Relaxed structures from a DFT study of these cases:
- MoO2Cl2 adsorbed on a full inhibitor layer of (dimethylamino)dimethyl(octyl)silane (bound by SiMe2(nOct)(NMe2) + H* → SiC10H23* + C2H7N; 2.7 per nm²) on amorphous Al2O3 with 7.2 OH per nm²
- the reaction O-[C10H23Si]* + MoO2Cl2 → O-MoOCl2(O[C10H23Si])* at a full inhibitor layer of (dimethylamino)dimethyl(octyl)silane (bound by SiMe2(nOct)(NMe2) + H* → SiC10H23* + C2H7N; 2.7 per nm²) on amorphous Al2O3 with 7.2 OH per nm²
- the reaction O-H* + MoO2Cl2 → O-MoO2Cl* + HCl at a full inhibitor layer of (dimethylamino)dimethyl(octyl)silane (bound by SiMe2(nOct)(NMe2) + H* → SiC10H23* + C2H7N; 2.7 per nm²) on amorphous Al2O3 with 7.2 OH per nm²
- MoO2Cl2 adsorbed on a full inhibitor layer of (dimethylamino)dimethyl(octyl)silane (bound by SiMe2(nOct)(NMe2) + H* → SiC10H23* + C2H7N; 2.7 per nm²), less one molecule per cell, on amorphous Al2O3 with 7.2 OH per nm²
- the reaction O-H* + MoO2Cl2 → O-MoO2Cl* + HCl at a full inhibitor layer of (dimethylamino)dimethyl(octyl)silane (bound by SiMe2(nOct)(NMe2) + H* → SiC10H23* + C2H7N; 2.7 per nm²), less one molecule per cell, on amorphous Al2O3 with 7.2 OH per nm²
- the reaction O-[C10H23Si]* + MoO2Cl2 → O-MoOCl2(O[C10H23Si])* at a full inhibitor layer of (dimethylamino)dimethyl(octyl)silane (bound by SiMe2(nOct)(NMe2) + H* → SiC10H23* + C2H7N; 2.7 per nm²), less one molecule per cell, on amorphous Al2O3 with 7.2 OH per nm²

They can include metastable forms and reference structures, such as a clean host or a free molecule. Learned potentials proposed many of the starting structures, and made any amorphous part.

A slab (Al36C20H58O61Si2), relaxed in r2SCAN+rVV10 with the first 52 atoms held:
177
Lattice="10.3634 0 0 -0.0736 10.699 0 0 0 32.5" pbc="T T F"
H 0.559 4.656 6
H 9.607 0.713 6.199
H 5.632 10.403 6.731
O 0.467 5.129 6.829
O 9.748 10.666 6.761
H 9.216 6.821 7.071
O 5.081 10.394 7.52
H 5.85 3.325 7.611
H 1.074 0.032 7.696
O 8.667 6.339 7.703
O 9.895 2.857 7.856
O 7.309 9.059 7.923
O 7.394 1.112 8.008
O 5.21 2.731 8.013
O 2.407 3.369 8.13
Al 9.449 4.684 8.081
Al 1.776 5.05 8.104
O 2.843 6.349 8.106
Al 8.641 10.293 8.097
O 1.708 0.529 8.281
Al 1.059 2.227 8.485
Al 5.694 1.061 8.626
O 7.882 4.029 8.639
O 9.609 8.793 8.656
Al 8.473 2.212 8.85
Al 5.698 9.097 8.78
Al 8.071 7.672 8.858
O 3.776 9.044 9.201
Al 3.864 3.176 9.336
O 0.419 4.942 9.326
O 9.387 0.712 9.424
Al 3.141 7.388 9.432
O 4.031 1.361 9.509
O 6.329 7.542 9.528
Al 2.936 10.63 9.5
O 5.972 10.427 9.972
Al 6.879 4.149 10.114
O 0.801 2.328 10.245
O 5.134 4.168 10.174
Al 10.305 8.272 10.16
O 1.593 7.613 10.329
O 9.011 7.104 10.36
O 7.605 2.534 10.503
O 2.728 4.054 10.619
Al 0.226 0.58 10.739
O 4.096 6.629 10.674
Al 0.954 4.024 10.781
O 1.936 10.629 10.955
O 7.274 5.504 11.122
Al 5.875 6.843 11.183
O 9.971 9.604 11.252
Al 4.009 4.947 11.604
Al 5.879 10.118 11.638
Al 8.892 5.926 11.704
O 10.063 4.548 11.954
Al 8.006 1.816 12.091
Al 1.993 7.278 12.081
O 9.727 1.313 12.206
O 6.371 8.453 12.193
O 4.384 10.545 12.495
O 6.868 0.555 12.584
O 2.478 5.652 12.567
O 5.237 5.974 12.62
O 0.282 7.438 12.67
Al 2.55 10.399 12.69
O 4.494 3.599 12.805
Al 10.101 9.141 12.902
O 2.746 8.535 13.068
O 7.603 3.119 13.173
O 2.301 1.443 13.302
O 8.621 5.93 13.509
O 0.89 10.241 13.529
Al 0.375 1.226 13.721
Al 3.507 2.552 13.795
Al 6.012 3.348 13.807
Al 9.698 4.34 13.828
Al 7.075 8.516 13.871
Al 5.375 0.243 14.026
O 8.823 8.617 13.957
Al 2.257 5.404 14.303
Al 5.142 6.158 14.323
O 0.223 2.887 14.374
Al 9.954 7.047 14.447
O 5.061 1.915 14.501
O 0.553 5.52 14.534
H 1.624 3.345 14.842
O 2.585 3.719 14.8
O 6.498 7.158 14.804
O 6.628 9.995 14.79
O 6.035 4.729 14.93
O 3.498 6.568 14.866
Al 2.837 8.347 14.942
O 3.877 10.009 14.889
O 9.423 0.844 14.952
Al 7.651 5.631 15.1
O 0.989 8.042 15.181
O 8.639 4.148 15.344
Al 8.045 10.648 15.701
Al 9.251 2.51 15.787
H 3.829 10.174 15.843
O 8.864 6.75 15.935
H 0.876 8.236 16.122
O 7.633 1.578 16.345
H 8.582 7.595 16.35
O 2.96 8.541 16.7
O 8.461 9.368 16.804
H 7.025 1.831 17.041
H 0.858 5.576 17.042
H 5.834 9.446 17.187
O 10.151 2.577 17.255
H 2.183 4.463 17.432
H 3.954 5.944 17.361
H 5.57 6.601 17.533
H 8.746 9.566 17.697
C 1.295 4.96 17.833
H 8.198 4.462 17.905
C 4.585 6.55 18.02
Si 3.839 8.281 18.042
C 5.228 9.541 18.092
H 4.849 10.567 18.162
Si 0.058 3.682 18.416
H 9.437 6.588 18.524
H 5.995 4.277 18.614
H 1.622 5.622 18.639
H 4.29 3.857 18.665
C 8.789 4.549 18.826
H 5.898 9.383 18.941
C 5.087 4.364 19.224
C 8.832 6.023 19.243
H 7.823 6.455 19.19
C 4.718 5.837 19.367
H 1.908 7.806 19.544
C 2.74 8.515 19.535
H 2.314 9.522 19.53
H 8.245 3.968 19.584
H 1.731 2.369 19.697
H 6.475 2.015 19.803
H 4.748 1.696 19.881
C 0.746 2.795 19.911
H 3.774 5.905 19.92
H 5.467 6.343 19.991
H 0.089 1.97 20.198
C 5.578 2.169 20.422
H 10.065 8.274 20.368
H 3.287 8.394 20.474
C 5.302 3.66 20.557
C 9.377 6.256 20.646
H 0.032 5.852 20.721
H 0.848 3.452 20.778
H 8.395 8.156 20.905
C 9.397 7.728 21.046
H 6.134 4.14 21.089
H 5.121 10.219 21.051
H 6.852 10.496 21.055
H 4.414 3.803 21.187
H 0.588 10.266 21.226
H 8.774 5.69 21.367
C 5.935 10.664 21.634
C 5.764 1.464 21.761
H 6.6 1.923 22.304
C 0.74 10.161 22.305
H 4.873 1.63 22.378
H 1.659 9.575 22.424
H 1.816 1.389 22.455
C 9.829 7.938 22.493
H 0.434 7.446 22.654
H 9.001 9.92 22.692
H 0.095 1.441 22.829
C 1.001 0.838 22.93
H 6.26 8.899 22.867
C 9.937 9.399 22.927
C 6.039 9.963 22.981
H 9.114 7.422 23.143
H 5.103 10.053 23.539
H 6.83 10.403 23.594
H 1.226 0.754 23.996
H 10.039 9.437 24.017

A slab (Al36C20ClH57MoO63Si2), relaxed in r2SCAN+rVV10 with the first 52 atoms held:
180
Lattice="10.3634 0 0 -0.0736 10.699 0 0 0 35" pbc="T T F"
H 0.559 4.656 6
H 9.607 0.713 6.199
H 5.632 10.403 6.731
O 0.467 5.129 6.829
O 9.748 10.666 6.761
H 9.216 6.821 7.071
O 5.081 10.394 7.52
H 5.85 3.325 7.611
H 1.074 0.032 7.696
O 8.667 6.339 7.703
O 9.895 2.857 7.856
O 7.309 9.059 7.923
O 7.394 1.112 8.008
O 5.21 2.731 8.013
O 2.407 3.369 8.13
Al 9.449 4.684 8.081
Al 1.776 5.05 8.104
O 2.843 6.349 8.106
Al 8.641 10.293 8.097
O 1.708 0.529 8.281
Al 1.059 2.227 8.485
Al 5.694 1.061 8.626
O 7.882 4.029 8.639
O 9.609 8.793 8.656
Al 8.473 2.212 8.85
Al 5.698 9.097 8.78
Al 8.071 7.672 8.858
O 3.776 9.044 9.201
Al 3.864 3.176 9.336
O 0.419 4.942 9.326
O 9.387 0.712 9.424
Al 3.141 7.388 9.432
O 4.031 1.361 9.509
O 6.329 7.542 9.528
Al 2.936 10.63 9.5
O 5.972 10.427 9.972
Al 6.879 4.149 10.114
O 0.801 2.328 10.245
O 5.134 4.168 10.174
Al 10.305 8.272 10.16
O 1.593 7.613 10.329
O 9.011 7.104 10.36
O 7.605 2.534 10.503
O 2.728 4.054 10.619
Al 0.226 0.58 10.739
O 4.096 6.629 10.674
Al 0.954 4.024 10.781
O 1.936 10.629 10.955
O 7.274 5.504 11.122
Al 5.875 6.843 11.183
O 9.971 9.604 11.252
Al 4.009 4.947 11.604
Al 8.873 5.94 11.695
Al 5.942 10.189 11.69
O 10.039 4.561 11.931
Al 8.099 1.853 12.053
Al 1.941 7.278 12.083
O 6.332 8.441 12.14
O 9.795 1.337 12.204
O 2.405 5.627 12.505
O 4.387 10.544 12.519
O 7.123 0.507 12.602
O 5.231 5.974 12.608
O 0.19 7.508 12.742
Al 2.507 10.344 12.722
O 4.561 3.598 12.853
Al 9.961 9.213 12.926
O 2.759 8.471 13.056
O 2.25 1.463 13.225
O 7.743 3.157 13.17
O 8.628 5.999 13.507
O 0.847 10.214 13.529
Al 0.438 1.233 13.714
Al 3.479 2.559 13.715
Al 9.627 4.315 13.76
Al 6.879 8.443 13.832
Al 6.157 3.104 14.015
O 8.539 9.083 13.974
Al 4.907 0.105 14.221
Al 2.261 5.315 14.23
Al 5.131 5.991 14.312
O 0.132 2.872 14.378
O 4.88 1.817 14.531
O 0.57 5.419 14.48
Al 10.102 6.945 14.475
O 6.208 9.862 14.694
O 2.571 3.665 14.79
O 3.488 6.437 14.787
O 6.45 7.069 14.799
O 3.284 10.125 14.807
O 9.462 0.8 14.944
H 1.641 3.303 14.919
O 6.094 4.631 14.944
Al 7.822 10.674 14.944
Al 2.844 8.223 14.956
Al 7.646 5.661 15.083
O 1.054 7.946 15.22
O 7.245 1.871 15.367
O 8.678 4.239 15.362
Al 9.062 2.512 15.567
H 2.849 10.539 15.588
O 8.891 6.846 15.824
H 0.745 8.381 16.077
H 6.767 1.82 16.208
H 8.874 7.457 16.569
O 3.417 8.356 16.586
O 7.96 10.374 16.724
Cl 1.607 0.86 16.9
H 0.582 4.932 16.861
H 3.471 5.459 17.102
H 5.16 5.897 17.104
O -0.057 9.07 17.151
O 9.376 2.187 17.29
Mo 9.631 10.649 17.406
H 1.705 3.716 17.512
H 7.776 4.478 17.647
H 5.7 3.618 17.688
C 4.258 5.883 17.736
H 4.015 3.15 17.752
C 0.863 4.367 17.752
Si 3.795 7.692 18.022
H 6.117 8.58 18.064
Si 9.796 3.383 18.425
C 4.847 3.514 18.369
H 9.309 6.403 18.418
H 1.205 5.08 18.508
C 8.289 4.492 18.615
C 5.25 8.626 18.73
H 1.454 7.316 18.777
H 4.992 9.683 18.845
C 4.507 4.914 18.89
H 7.617 6.528 18.876
H 5.731 1.647 19.005
C 8.533 5.946 19.044
O 9.511 0.006 19.072
C 2.335 7.818 19.185
H 7.59 4.023 19.317
H 2.058 8.866 19.331
H 3.306 1.413 19.386
C 5.166 2.48 19.446
H 3.624 4.867 19.538
H 5.332 5.27 19.521
H 5.554 8.252 19.713
H 0.76 1.933 19.953
C 10.282 2.623 20.045
C 3.936 1.904 20.139
H 5.831 2.925 20.198
H 2.551 7.388 20.168
H 9.571 8.163 20.401
H 9.459 2.083 20.514
C 8.93 6.106 20.507
H 3.329 2.71 20.567
H 0.22 3.431 20.719
H 9.939 5.706 20.67
H 4.99 0.159 20.811
H 7.873 7.954 20.78
C 8.874 7.552 20.986
H 2.43 10.436 20.995
H 8.258 5.497 21.127
C 4.295 0.899 21.226
H 9.7 10.266 21.484
C 3.093 0.171 21.811
H 4.844 1.406 22.03
H 2.431 0.89 22.308
H 4.07 9.04 22.289
C 9.162 7.684 22.478
C 9.763 10.175 22.571
H 10.214 7.436 22.672
H 7.806 9.316 22.83
C 3.427 9.773 22.784
H 0.437 9.904 22.797
H 10.193 1.6 22.892
H 8.493 1.134 22.958
H 8.57 6.932 23.012
C 8.848 9.059 23.061
C 9.507 0.815 23.217
H 2.563 9.239 23.184
H 3.985 10.183 23.629
H 8.913 9.008 24.154
H 9.562 0.751 24.306

A slab (Al36C20H58O61Si2), relaxed in r2SCAN+rVV10 with the first 52 atoms held:
177
Lattice="10.3634 0 0 -0.0736 10.699 0 0 0 32.5" pbc="T T F"
H 0.559 4.656 6
H 9.607 0.713 6.199
H 5.632 10.403 6.731
O 0.467 5.129 6.829
O 9.748 10.666 6.761
H 9.216 6.821 7.071
O 5.081 10.394 7.52
H 5.85 3.325 7.611
H 1.074 0.032 7.696
O 8.667 6.339 7.703
O 9.895 2.857 7.856
O 7.309 9.059 7.923
O 7.394 1.112 8.008
O 5.21 2.731 8.013
O 2.407 3.369 8.13
Al 9.449 4.684 8.081
Al 1.776 5.05 8.104
O 2.843 6.349 8.106
Al 8.641 10.293 8.097
O 1.708 0.529 8.281
Al 1.059 2.227 8.485
Al 5.694 1.061 8.626
O 7.882 4.029 8.639
O 9.609 8.793 8.656
Al 8.473 2.212 8.85
Al 5.698 9.097 8.78
Al 8.071 7.672 8.858
O 3.776 9.044 9.201
Al 3.864 3.176 9.336
O 0.419 4.942 9.326
O 9.387 0.712 9.424
Al 3.141 7.388 9.432
O 4.031 1.361 9.509
O 6.329 7.542 9.528
Al 2.936 10.63 9.5
O 5.972 10.427 9.972
Al 6.879 4.149 10.114
O 0.801 2.328 10.245
O 5.134 4.168 10.174
Al 10.305 8.272 10.16
O 1.593 7.613 10.329
O 9.011 7.104 10.36
O 7.605 2.534 10.503
O 2.728 4.054 10.619
Al 0.226 0.58 10.739
O 4.096 6.629 10.674
Al 0.954 4.024 10.781
O 1.936 10.629 10.955
O 7.274 5.504 11.122
Al 5.875 6.843 11.183
O 9.971 9.604 11.252
Al 4.009 4.947 11.604
Al 5.891 10.12 11.64
Al 8.89 5.933 11.702
O 10.049 4.542 11.951
Al 8.017 1.818 12.087
Al 1.988 7.268 12.084
O 9.744 1.326 12.21
O 6.375 8.447 12.191
O 4.39 10.528 12.494
O 6.885 0.56 12.576
O 2.473 5.649 12.566
O 5.237 5.971 12.62
O 0.263 7.424 12.666
Al 2.553 10.391 12.696
O 4.525 3.563 12.755
Al 10.088 9.126 12.898
O 2.731 8.531 13.07
O 7.646 3.125 13.185
O 2.304 1.427 13.319
O 8.601 5.923 13.514
O 0.875 10.221 13.539
Al 0.395 1.201 13.711
Al 3.493 2.59 13.81
Al 6.017 3.334 13.778
Al 9.652 4.349 13.806
Al 7.058 8.497 13.872
Al 5.342 0.238 14.034
O 8.808 8.625 13.964
O 0.293 2.907 14.347
Al 2.259 5.361 14.314
Al 5.127 6.138 14.325
O 5.068 1.913 14.492
O 0.536 5.497 14.52
Al 9.96 7.03 14.451
H 1.234 3.251 14.649
O 2.627 3.741 14.776
O 6.483 7.145 14.82
O 6.604 9.984 14.778
O 9.388 0.915 14.917
O 6.043 4.711 14.912
O 3.492 6.572 14.867
Al 2.832 8.331 14.947
O 3.84 10.016 14.889
Al 7.638 5.626 15.116
O 0.984 8.023 15.185
O 8.647 4.128 15.355
Al 8.038 10.639 15.645
H 3.748 10.239 15.828
Al 9.158 2.5 15.864
O 8.866 6.743 15.931
H 0.889 8.176 16.135
H 8.587 7.592 16.337
O 7.6 1.543 16.363
H 2.859 2.089 16.684
O 2.938 8.53 16.707
O 8.477 9.389 16.77
H 6.94 1.748 17.026
O 10.132 2.483 17.258
H 2.381 4.798 17.27
H 4.535 6.207 17.274
H 5.81 9.671 17.302
H 0.666 5.221 17.358
H 6.924 5.062 17.527
H 8.797 9.622 17.642
H 2.21 0.767 17.684
C 2.501 1.823 17.682
H 6.682 7.498 17.726
C 1.481 4.716 17.886
H 4.664 0.078 17.985
Si 3.802 8.419 18.076
C 5.078 9.804 18.104
Si 1.044 2.905 18.165
C 4.705 6.759 18.207
H 3.336 1.944 18.378
C 6.944 5.526 18.525
H 8.833 6.536 18.509
C 6.207 6.862 18.482
H 8.979 4.813 18.729
H 1.671 5.264 18.812
C 8.38 5.68 19.022
H 4.229 6.152 18.989
H 5.63 9.827 19.048
H 6.401 4.821 19.168
H 6.371 7.381 19.434
C 2.649 8.642 19.53
H 2.12 9.597 19.474
H 1.899 7.847 19.555
C 0.594 2.562 19.968
H 9.862 2.585 20.027
H 3.105 3.691 20.054
H 0.879 1.526 20.198
H 0.183 6.474 20.424
C 8.475 5.89 20.537
H 3.19 8.617 20.48
H 9.432 7.812 20.571
H 0.817 4.523 20.822
H 7.544 6.327 20.917
C 9.632 6.796 20.939
C 1.179 3.508 21.018
H 8.574 4.919 21.039
C 2.703 3.544 21.065
H 5.178 4.76 21.064
H 5.185 7.235 21.309
H 3.087 2.574 21.405
H 2.872 5.616 21.548
H 0.806 3.25 22.017
C 3.228 4.663 21.956
C 4.748 4.685 22.071
H 1.556 7.577 22.299
C 9.891 6.837 22.439
C 4.959 7.21 22.382
H 5.089 3.726 22.478
H 3.883 7.384 22.467
H 0.356 8.841 22.533
H 5.42 9.312 22.702
H 10.16 5.831 22.779
C 0.626 7.821 22.817
C 5.299 5.825 22.924
H 2.786 4.577 22.958
H 6.388 5.726 22.99
H 8.963 7.096 22.96
H 6.785 8.224 22.968
C 5.705 8.332 23.091
H 0.829 7.813 23.89
H 4.921 5.736 23.951
H 5.493 8.326 24.163

A slab (Al36C20Cl2H58MoO63Si2), relaxed in r2SCAN+rVV10 with the first 52 atoms held:
182
Lattice="10.3634 0 0 -0.0736 10.699 0 0 0 35" pbc="T T F"
H 0.559 4.656 6
H 9.607 0.713 6.199
H 5.632 10.403 6.731
O 0.467 5.129 6.829
O 9.748 10.666 6.761
H 9.216 6.821 7.071
O 5.081 10.394 7.52
H 5.85 3.325 7.611
H 1.074 0.032 7.696
O 8.667 6.339 7.703
O 9.895 2.857 7.856
O 7.309 9.059 7.923
O 7.394 1.112 8.008
O 5.21 2.731 8.013
O 2.407 3.369 8.13
Al 9.449 4.684 8.081
Al 1.776 5.05 8.104
O 2.843 6.349 8.106
Al 8.641 10.293 8.097
O 1.708 0.529 8.281
Al 1.059 2.227 8.485
Al 5.694 1.061 8.626
O 7.882 4.029 8.639
O 9.609 8.793 8.656
Al 8.473 2.212 8.85
Al 5.698 9.097 8.78
Al 8.071 7.672 8.858
O 3.776 9.044 9.201
Al 3.864 3.176 9.336
O 0.419 4.942 9.326
O 9.387 0.712 9.424
Al 3.141 7.388 9.432
O 4.031 1.361 9.509
O 6.329 7.542 9.528
Al 2.936 10.63 9.5
O 5.972 10.427 9.972
Al 6.879 4.149 10.114
O 0.801 2.328 10.245
O 5.134 4.168 10.174
Al 10.305 8.272 10.16
O 1.593 7.613 10.329
O 9.011 7.104 10.36
O 7.605 2.534 10.503
O 2.728 4.054 10.619
Al 0.226 0.58 10.739
O 4.096 6.629 10.674
Al 0.954 4.024 10.781
O 1.936 10.629 10.955
O 7.274 5.504 11.122
Al 5.875 6.843 11.183
O 9.971 9.604 11.252
Al 4.009 4.947 11.604
Al 5.894 10.117 11.639
Al 8.888 5.934 11.703
O 10.059 4.549 11.964
Al 8.015 1.814 12.085
Al 1.988 7.273 12.089
O 9.748 1.337 12.208
O 6.379 8.436 12.168
O 4.39 10.524 12.486
O 6.902 0.544 12.568
O 2.466 5.648 12.564
O 5.236 5.969 12.616
O 0.27 7.443 12.689
Al 2.555 10.388 12.702
O 4.509 3.577 12.773
Al 10.087 9.141 12.9
O 2.739 8.525 13.077
O 7.626 3.088 13.213
O 2.284 1.445 13.289
O 8.616 5.947 13.513
O 0.882 10.227 13.537
Al 0.408 1.213 13.701
Al 3.469 2.595 13.808
Al 6 3.317 13.8
Al 9.694 4.392 13.824
Al 7.055 8.479 13.842
Al 5.313 0.229 14.039
O 8.803 8.661 13.977
Al 2.268 5.365 14.312
Al 5.126 6.125 14.321
O 0.276 2.911 14.399
O 5.026 1.904 14.484
O 0.552 5.529 14.548
Al 9.97 7.063 14.479
H 1.246 3.262 14.689
O 6.562 9.94 14.738
O 2.587 3.733 14.782
O 6.486 7.135 14.794
O 9.401 0.895 14.896
O 6.044 4.707 14.918
O 3.497 6.56 14.863
O 3.777 10.051 14.869
Al 2.848 8.325 14.961
Al 7.632 5.646 15.108
O 0.998 8.054 15.221
O 8.647 4.163 15.336
Al 8.018 10.6 15.57
Al 8.992 2.481 15.725
H 3.666 10.309 15.796
O 8.855 6.761 15.937
O 7.445 1.531 16.107
H 0.885 8.22 16.167
H 8.58 7.598 16.369
H 1.641 1.775 16.544
H 3.401 1.696 16.685
O 3.044 8.487 16.71
O 8.504 9.435 16.753
H 6.956 1.762 16.916
H 5.394 6.604 17.136
C 2.46 1.485 17.203
H 5.802 9.961 17.158
H 2.378 0.414 17.408
O 9.678 2.471 17.374
H 1.435 4.511 17.719
H 8.652 9.714 17.663
H 3.195 4.614 17.811
H 4.596 0.253 17.884
Si 4.008 8.49 18.02
C 5.095 10.03 17.989
C 5.178 7.01 18.132
H 7.643 5.72 18.188
H 6.974 8.188 18.215
C 2.3 4.308 18.36
H 4.694 6.2 18.691
H 9.27 7.463 18.733
Si 2.368 2.496 18.773
Cl 7.134 2.818 18.781
C 6.482 7.422 18.823
H 5.684 10.13 18.904
Mo 9.43 2.049 19.112
C 7.491 6.315 19.098
O 9.037 0.417 19.219
H 2.218 4.931 19.254
O 0.872 2.08 19.435
H 2.239 7.666 19.522
C 2.932 8.512 19.54
C 8.84 6.874 19.555
H 2.329 9.422 19.604
H 4.6 1.95 19.714
H 9.54 6.05 19.736
H 7.097 5.614 19.841
H 6.233 7.916 19.769
C 3.576 1.998 20.096
H 0.028 9.008 20.191
H 4.441 4.566 20.291
H 3.309 0.968 20.362
H 3.517 8.44 20.46
H 7.996 8.525 20.662
C 8.767 7.759 20.798
C 10.075 8.475 21.097
Cl 9.135 3.118 21.154
C 3.52 2.915 21.336
H 5.541 3.619 21.256
C 4.533 4.051 21.255
H 0.505 7.748 21.311
H 5.684 6.52 21.424
H 1.145 0.203 21.505
H 2.509 3.323 21.473
H 8.454 7.158 21.661
H 9.129 10.147 22.055
H 3.721 2.328 22.237
H 4.901 8.728 22.228
C 9.978 9.478 22.24
H 3.474 5.618 22.286
C 4.418 5.069 22.384
C 5.599 6.035 22.404
C 0.884 10.305 22.402
H 6.516 5.448 22.527
H 1.755 9.662 22.558
H 3.57 7.853 22.962
H 0.889 0.293 23.247
C 4.571 8.252 23.16
H 9.754 8.948 23.173
H 4.369 4.544 23.346
C 5.532 7.113 23.484
H 6.53 7.539 23.634
H 3.827 10.117 23.998
C 4.497 9.298 24.263
H 5.25 6.656 24.441
H 5.484 9.723 24.462
H 4.134 8.859 25.195

A slab (Al36C20Cl2H58MoO63Si2), relaxed in r2SCAN+rVV10 with the first 52 atoms held:
182
Lattice="10.3634 0 0 -0.0736 10.699 0 0 0 35" pbc="T T F"
H 0.559 4.656 6
H 9.607 0.713 6.199
H 5.632 10.403 6.731
O 0.467 5.129 6.829
O 9.748 10.666 6.761
H 9.216 6.821 7.071
O 5.081 10.394 7.52
H 5.85 3.325 7.611
H 1.074 0.032 7.696
O 8.667 6.339 7.703
O 9.895 2.857 7.856
O 7.309 9.059 7.923
O 7.394 1.112 8.008
O 5.21 2.731 8.013
O 2.407 3.369 8.13
Al 9.449 4.684 8.081
Al 1.776 5.05 8.104
O 2.843 6.349 8.106
Al 8.641 10.293 8.097
O 1.708 0.529 8.281
Al 1.059 2.227 8.485
Al 5.694 1.061 8.626
O 7.882 4.029 8.639
O 9.609 8.793 8.656
Al 8.473 2.212 8.85
Al 5.698 9.097 8.78
Al 8.071 7.672 8.858
O 3.776 9.044 9.201
Al 3.864 3.176 9.336
O 0.419 4.942 9.326
O 9.387 0.712 9.424
Al 3.141 7.388 9.432
O 4.031 1.361 9.509
O 6.329 7.542 9.528
Al 2.936 10.63 9.5
O 5.972 10.427 9.972
Al 6.879 4.149 10.114
O 0.801 2.328 10.245
O 5.134 4.168 10.174
Al 10.305 8.272 10.16
O 1.593 7.613 10.329
O 9.011 7.104 10.36
O 7.605 2.534 10.503
O 2.728 4.054 10.619
Al 0.226 0.58 10.739
O 4.096 6.629 10.674
Al 0.954 4.024 10.781
O 1.936 10.629 10.955
O 7.274 5.504 11.122
Al 5.875 6.843 11.183
O 9.971 9.604 11.252
Al 4.009 4.947 11.604
Al 5.894 10.117 11.639
Al 8.887 5.934 11.704
O 10.059 4.55 11.964
Al 8.015 1.813 12.086
Al 1.988 7.273 12.09
O 9.748 1.336 12.207
O 6.379 8.435 12.167
O 4.39 10.524 12.486
O 6.902 0.543 12.568
O 2.465 5.648 12.564
O 5.236 5.969 12.616
O 0.27 7.444 12.69
Al 2.555 10.387 12.703
O 4.509 3.576 12.773
Al 10.087 9.141 12.901
O 2.739 8.524 13.078
O 7.624 3.087 13.212
O 2.283 1.445 13.289
O 8.617 5.948 13.513
O 0.882 10.227 13.537
Al 0.408 1.212 13.7
Al 3.469 2.594 13.808
Al 5.999 3.317 13.8
Al 9.694 4.393 13.824
Al 7.055 8.479 13.842
Al 5.313 0.229 14.039
O 8.803 8.662 13.978
Al 2.268 5.365 14.313
Al 5.126 6.124 14.321
O 0.275 2.911 14.397
O 5.025 1.904 14.484
O 0.552 5.53 14.549
Al 9.97 7.064 14.482
H 1.245 3.261 14.688
O 6.561 9.94 14.738
O 2.586 3.733 14.781
O 6.486 7.134 14.792
O 9.401 0.894 14.895
O 6.043 4.706 14.918
O 3.498 6.559 14.863
O 3.777 10.051 14.868
Al 2.849 8.325 14.964
Al 7.631 5.645 15.108
O 0.999 8.054 15.224
O 8.647 4.164 15.333
Al 8.019 10.599 15.569
Al 8.993 2.482 15.722
H 3.667 10.309 15.796
O 8.854 6.762 15.938
O 7.446 1.529 16.108
H 0.886 8.222 16.17
H 8.58 7.599 16.37
H 1.624 1.771 16.532
H 3.385 1.7 16.666
O 3.048 8.486 16.712
O 8.504 9.431 16.751
H 6.953 1.764 16.913
H 5.449 6.66 17.14
C 2.448 1.483 17.187
H 5.807 9.969 17.159
H 2.371 0.411 17.388
O 9.686 2.476 17.366
H 1.409 4.5 17.719
H 8.646 9.71 17.662
H 3.167 4.621 17.831
H 4.589 0.269 17.851
Si 4.013 8.503 18.022
C 5.09 10.05 17.98
C 5.199 7.038 18.139
H 7.657 5.768 18.235
H 6.971 8.242 18.284
C 2.269 4.299 18.366
H 4.716 6.207 18.667
Si 2.354 2.485 18.763
Cl 7.142 2.869 18.76
H 9.276 7.513 18.764
C 6.479 7.459 18.868
H 5.667 10.168 18.9
Mo 9.422 2.059 19.102
C 7.501 6.363 19.144
O 8.994 0.436 19.215
H 2.171 4.911 19.266
O 0.866 2.047 19.428
H 2.255 7.669 19.532
C 2.938 8.523 19.543
C 8.845 6.937 19.596
H 2.325 9.426 19.601
H 4.6 1.965 19.685
H 9.548 6.12 19.794
H 6.203 7.933 19.817
H 7.116 5.66 19.89
C 3.577 1.99 20.074
H 0.04 9.076 20.216
H 3.329 0.952 20.328
H 4.389 4.578 20.298
H 3.525 8.464 20.463
H 8.003 8.616 20.662
C 8.765 7.845 20.821
Cl 9.151 3.152 21.134
C 10.078 8.551 21.123
H 5.52 3.632 21.23
C 3.514 2.89 21.325
C 4.505 4.046 21.251
H 0.499 7.817 21.345
H 5.59 6.549 21.45
H 1.175 0.265 21.532
H 2.497 3.277 21.475
H 8.435 7.262 21.691
H 9.148 10.24 22.069
H 3.734 2.295 22.217
H 3.426 5.565 22.332
H 4.754 8.717 22.35
C 9.986 9.559 22.261
C 4.386 5.039 22.4
C 5.542 6.036 22.419
C 0.903 10.368 22.428
H 6.477 5.471 22.505
H 1.764 9.713 22.585
H 3.472 7.773 23.085
H 9.749 9.037 23.195
H 0.916 0.357 23.273
C 4.465 8.197 23.271
H 4.37 4.494 23.352
C 5.471 7.08 23.531
H 6.46 7.534 23.665
H 3.687 10.006 24.199
C 4.389 9.199 24.415
H 5.233 6.587 24.481
H 5.367 9.647 24.604
H 4.065 8.713 25.339
